First-principles data

PBE+D3(BJ) predicts that Al3P2As in P3m1, trigonal (remark: doubtful: it includes the strain energy of another functional's geometry) has a ΔEf of -0.52 eV per atom. HSE06@PBE predicts that wurtzite AlN(11-20) (thickness t = 9.4 Å) has an ionization potential of 6.76 eV. In experiments on AlN (P63mc), the ionisation energy is 9.5 eV (air-exposed epitaxial film, unchanged after sputter and anneal, synchrotron ARUPS). DFT-PBEsol gives the (001) surface plane of RuPd2NiGe2 (ruthenium palladium nickel germanide) in P-4m2, tetragonal (thickness t = 19.2 Å) an E_surf of 1.41 J/m2. TPSS predicts that CdTeMoO6 in P-42_1m, tetragonal has a me* of 1.58 m₀. DFT (r2SCAN) gives the (110) surface plane of NiCu2Al intermetallic in F-43m, cubic (thickness t = 4.0 Å) an E_surf of 1.74 J/m2. DFT-PBE gives the (11-20) surface plane of CuZn intermetallic in R-3m, rhombohedral (thickness t = 5.3 Å) (remark: doubtful: it includes the strain energy of another functional's geometry) an E_surf of 1.14 J/m2. AM05 predicts that P substituting for N (site 2 of 6) in InGaN2 in P3m1 (1 in 18) (remark: doubtful: it includes the strain energy of another functional's geometry) has a ΔE_sub of 1.94 eV. optB88-vdW gives Hf3S5Se in Cm, monoclinic (remark: doubtful: it includes the strain energy of another functional's geometry) a ΔEf of -1.77 eV per atom.